First-principles data

compound & case & functional & remark & result \\
\hline
Sb_4 on O-terminated TiN(111), O filling every site of the next N layer & most stable structure located, not reacted with the substrate & r²SCAN+rVV10 & this method missed its lab check; an idealized termination & per-atom dissociation energy of the supported cluster into isolated adatoms 1.77 eV; E_detach (one atom to an isolated adatom) 2.34 eV; mean adsorption energy per atom relative to free atoms (positive = exothermic) 2.41 eV; fragmentation energy into adsorbed clusters of 2 and 2 atoms 2.90 eV \\
Ag_3 cluster on the bare CoSi2(111) surface, Si-Co-Si trilayer termination & most stable structure located, not reacted with the substrate & r²SCAN+rVV10 & this method missed its lab check & per-atom dissociation energy of the supported cluster into isolated adatoms -0.34 eV; E_detach (one atom to an isolated adatom) -0.42 eV; formation energy per metal atom (reference: bulk metal) 0.07 eV; mean adsorption energy per atom relative to free atoms (positive = exothermic) 3.10 eV \\
a 5-atom Sn cluster on monolayer 1T-SnS2 & lowest form found, unreacted with the surface & rev-vdW-DF2 & the same calculation in r2SCAN+rVV10 missed its lab check & per-atom dissociation energy of the supported cluster into isolated adatoms 0.03 eV; E_detach (one atom to an isolated adatom) -0.04 eV; fragmentation energy into adsorbed clusters of 3 and 2 atoms 0.41 eV \\
6-atom zinc cluster adsorbed on the hydrogen-passivated 4H-SiC(0001) surface (one H per outermost Si) & most stable structure located, not reacted with the substrate & rev-vdW-DF2 & the same calculation in r2SCAN+rVV10 missed its lab check; a larger cell may hold a lower, longer shape & per-atom dissociation energy of the supported cluster into isolated adatoms 0.17 eV; E_detach (one atom to an isolated adatom) 0.21 eV; formation energy per metal atom (reference: bulk metal) 0.84 eV; mean adsorption energy per atom relative to free atoms (positive = exothermic) 0.26 eV; fragmentation energy into adsorbed clusters of 4 and 2 atoms 0.33 eV; fragmentation energy into adsorbed clusters of 3 and 3 atoms 0.50 eV \\
Mn2/H-Si(111), with one H on every top Si atom & lowest-energy configuration found, surface reaction allowed & DFT (PBEsol) & the same calculation in r2SCAN+rVV10 missed its lab check; an atom lies within the surface; includes the cost of raising sunken adatoms to the surface; it reacts with the surface, and a lower structure may well be missing; its magnetic state differs between methods & per-atom dissociation energy of the supported cluster into isolated adatoms -0.24 eV \\
adsorbed Pt 6-mer on clean rutile-type TiO2(110) & most stable structure located, not reacted with the substrate & r²SCAN+rVV10 & this method missed its lab check; depends on the slab's thickness & per-atom dissociation energy of the supported cluster into isolated adatoms 1.78 eV; E_detach (one atom to an isolated adatom) 2.13 eV; formation energy per metal atom (reference: bulk metal) 1.76 eV; mean adsorption energy per atom relative to free atoms (positive = exothermic) 4.35 eV; fragmentation energy into adsorbed clusters of 4 and 2 atoms 2.71 eV; fragmentation energy into adsorbed clusters of 3 and 3 atoms 2.71 eV \\
Mo_4 on hydroxylated monoclinic HfO2(-111) (2.3 terminal, 2.3 bridging OH per nm²) & most stable structure located, not reacted with the substrate & rev-vdW-DF2 & the same calculation in r2SCAN+rVV10 missed its lab check; the intact adatom is only metastable; rests on an intact structure that is metastable against reacting with the surface & per-atom dissociation energy of the supported cluster into isolated adatoms 2.27 eV \\
rhenium cluster containing 6 atoms, supported on rhodium(111) & most stable structure located, not reacted with the substrate & r²SCAN+rVV10 & this method missed its lab check; the program warned about an electronic state; the slab's magnetism may be an artefact & per-atom dissociation energy of the supported cluster into isolated adatoms 1.27 eV; E_detach (one atom to an isolated adatom) 1.72 eV; formation energy per metal atom (reference: bulk metal) 1.49 eV; mean adsorption energy per atom relative to free atoms (positive = exothermic) 6.47 eV; fragmentation energy into adsorbed clusters of 4 and 2 atoms 2.52 eV; fragmentation energy into adsorbed clusters of 3 and 3 atoms 2.25 eV \\